Simulation summary

Compound & Symmetry & Case & Functional & Remark & Result \\
\hline
WSTe & R3m & sheet, 4 layers & PET-MAD-S 1.6+D3(BJ) (machine-learned potential) & - & cleavage energy E$_{cl}$ 0.54 J/m2 \\
AuInSn$_{2}$ & - & slab model of the (110) surface, around 7 Å in thickness, indices relative to the ordered structure's axes, outermost In exchanged for Pd & GGA-PBE & doubtful & DOS within ~0.2 eV of E$_{F}$ 0.519 states/eV per atom \\
Y$_{2}$ScGaN$_{4}$ & R3m, no. 160 & Pb$_{\mathrm{Ga}}$, substituted fraction x = 1/4 & PET-OMat-S (machine-learned potential) & - & substitution energy E$_{sub}$ 2.55 eV \\
YInSc$_{4}$N$_{6}$ & Cmmm, no. 65 & neutral V$_{\mathrm{N}}$ (site 2 of 4), 24-atom host supercell, chemical potentials taken from the elemental phases & SevenNet-l3i5 (machine-learned potential) & - & E$_{form}$ 1.84 eV \\
InAl2PAs2 & Imm2 & (100) surface, 8.2 Å film & GGA-PBE & - & CBM depth below vacuum 4.07 eV \\
CaGe & Cmcm & (001) surface, 3.9 Å film & GGA-PBE & - & E$_{vac}$ − E$_{F}$ 2.87 eV \\
CdHgZn$_{3}$S$_{5}$ & R3m, no. 160 & (11$\bar{2}$0) slab, film thickness 5.9 Å & GGA-PBEsol & - & average nearest-neighbor distance 2.313 Å; height difference between the highest and lowest nuclei in the film 4.533 Å; shortest interatomic distance 2.244 Å \\
BiSbTe$_{3}$ & - & two-dimensional (2D) nanosheet, biaxial strain ε$_{∥}$ = +0.8% & DFT-LDA & - & calculated widest DOS gap near the Fermi level E$_{F}$ 0.649 eV; calculated gap between the highest occupied and lowest unoccupied levels 0.649 eV \\
Sb$_{2}$SeTe$_{2}$ & R3m, no. 160 & two-dimensional (2D) nanosheet, 1L & r²SCAN+D3(BJ) & doubtful & CBM depth below vacuum 4.09 eV \\
ZrSiC$_{2}$ & P6$_{3}$mc, no. 186 & - & GGA-PBE & - & calculated min. direct gap 0.877 eV \\
PbBr2 & P63mc & sheet, 2 layers & r²SCAN+rVV10 & - & cleavage energy E$_{cl}$ 0.18 J/m2 \\
CuSn$_{4}$ & Ccce, no. 68 & - & GGA-PBEsol & - & bulk elastic modulus 62 GPa \\